{"compound": "AsBaCu(110) surface", "space_group": "I41md", "system": "6.2-Å-thick slab", "method": "r²SCAN", "γ_surf [J m⁻²]": 0.57}
{"compound": "O3Sr(100) surface", "space_group": "Aea2", "system": "17.6-Å-thick slab", "method": "r2SCAN+D3(BJ)", "γ_surf [J m⁻²]": 0.66}
{"compound": "MoNb2(001) surface", "space_group": "I4/mmm", "system": "14.6-Å-thick slab", "method": "MS-B86bl", "remark": "doubtful: it includes the strain energy of another functional's geometry", "γ_surf [J m⁻²]": 2.66}
{"compound": "CdZr(001) surface", "space_group": "P4/nmm", "system": "8.9-Å-thick slab", "method": "r²SCAN", "γ_surf [J m⁻²]": 2.29}
{"compound": "Ca5PdAg4", "space_group": "P4/mmm", "system": "(110) surface, 10.2 Å film", "method": "HSE06", "remark": "doubtful: it includes the strain energy of another functional's geometry", "γ_surf [J m⁻²]": 0.57}
{"compound": "CrHf2Si2(100) surface", "space_group": "P4/mbm", "system": "12.8-Å-thick slab", "method": "PBEsol", "γ_surf [J m⁻²]": 2.64}
{"compound": "IrPZr(100) surface", "space_group": "Pnma", "system": "16.2-Å-thick slab", "method": "r2SCAN+SOC", "remark": "doubtful: it includes the strain energy of another functional's geometry", "γ_surf [J m⁻²]": 2.46}
{"compound": "Ni5Ta(110) surface", "space_group": "C2/m", "system": "12.8-Å-thick slab", "method": "r²SCAN", "γ_surf [J m⁻²]": 2.76}
{"compound": "Mo2Cr", "space_group": "P-3m1", "system": "(0001) surface, 7.9 Å film", "method": "MACE-MPA-0 (machine-learned potential)", "γ_surf [J m⁻²]": 3.10}
{"compound": "CuAl5", "space_group": "P4/mmm", "system": "(101) surface, 10.9 Å film", "method": "r²SCAN", "γ_surf [J m⁻²]": 1.11}
{"compound": "Ir4Mo5Rh(110) surface", "space_group": "P4/mmm", "system": "5.8-Å-thick slab", "method": "HSE06", "remark": "doubtful: it includes the strain energy of another functional's geometry", "γ_surf [J m⁻²]": 3.63}
{"compound": "Ni2Si2Sr(101) surface", "space_group": "I4/mmm", "system": "11.2-Å-thick slab", "method": "LDA", "remark": "doubtful: it includes the strain energy of another functional's geometry", "γ_surf [J m⁻²]": 1.55}
{"compound": "Co4Ga3Hf2(010) surface", "space_group": "C2/m", "system": "6.4-Å-thick slab", "method": "PBEsol", "γ_surf [J m⁻²]": 1.79}
{"compound": "Ta2Ni3Ge", "space_group": "P63/mmc", "system": "(10-10) surface, 8.4 Å film", "method": "r²SCAN", "γ_surf [J m⁻²]": 2.75}
{"compound": "AlNOZn(100) surface", "space_group": "Pca21", "system": "5.5-Å-thick slab", "method": "PBEsol", "γ_surf [J m⁻²]": 1.40}
{"compound": "ordered Ta0.8Nb0.2(001) surface", "space_group": "I4/m", "system": "11.5-Å-thick slab", "method": "rev-vdW-DF2", "remark": "doubtful: it includes the strain energy of another functional's geometry", "γ_surf [J m⁻²]": 2.83}
{"compound": "Sr2ZrTiO6", "space_group": "I4/m", "system": "(100) surface, 5.6 Å film", "method": "r²SCAN", "γ_surf [J m⁻²]": 1.09}
{"compound": "AsBaF(001) surface", "space_group": "Cmcm", "system": "10.8-Å-thick slab", "method": "PBEsol", "γ_surf [J m⁻²]": 0.46}
{"compound": "CaNi4Si6(001) surface", "space_group": "I-42m", "system": "4.2-Å-thick slab", "method": "MACE-MPA-0 (machine-learned potential)", "γ_surf [J m⁻²]": 1.37}
{"compound": "BMn2(100) surface", "space_group": "I4/mcm", "system": "10.0-Å-thick slab", "method": "PET-OMat-S (machine-learned potential)", "γ_surf [J m⁻²]": 3.60}
{"compound": "Au2CaMg(11-20) surface", "space_group": "R-3m", "system": "4.7-Å-thick slab", "method": "HSEsol", "remark": "doubtful: it includes the strain energy of another functional's geometry", "γ_surf [J m⁻²]": 0.86}
{"compound": "CuInY4(110) surface", "space_group": "P21/m", "system": "8.3-Å-thick slab", "method": "PBEsol", "remark": "doubtful: the cells may differ in a second way, such as a distortion that only some of them made, so their differences needn't come from the stated change", "γ_surf [J m⁻²]": 1.15}
{"compound": "CrMnO8Sb2(010) surface", "space_group": "Cmmm", "system": "9.9-Å-thick slab", "method": "HSE12s", "remark": "not the ground state; doubtful: it includes the strain energy of another functional's geometry", "γ_surf [J m⁻²]": 0.60}
{"compound": "La6RuTe5(010) surface", "space_group": "C2/m", "system": "13.4-Å-thick slab", "method": "SCAN+rVV10", "remark": "doubtful: it includes the strain energy of another functional's geometry", "γ_surf [J m⁻²]": 0.67}